Computed values

| crystal | space group | case | theory | result |
|---|---|---|---|---|
| Ba3HgFe4S8O32 | P-3 | - | r2SCAN+U | theoretical E_g (with SOC) 0.40 eV |
| BiSrNa3O5 | C2/m | - | r2SCAN+rVV10 | magnetic moment 0.0 Bohr magnetons per atom |
| ThCo2Si | Cmcm | - | vdW-DF-cx | formation energy from the elements -0.6 eV per atom |
| V19Te16 | Pm | - | r2SCAN+rVV10 | mean atomic volume 22 Å3/atom |
| Rh2KP2(112) | I4/mmm | - | DFT-r2SCAN | E_vac − E_F 4.0 eV |
| RbKTa2Te2O12 | P312 | (0001) surface | DFT-r2SCAN | ionization energy 5.6 eV |
| Pt9Sc8Ca2 | R-3m | - | DFT-r2SCAN | compression modulus 98 GPa |
| AgCd4AlB4F28(001) | P-1 | - | r2SCAN+rVV10 | ionization energy (IE) calculated with a semilocal XC functional 11.01 eV; depth of the conduction band minimum below the vacuum level in semilocal DFT 10.26 eV |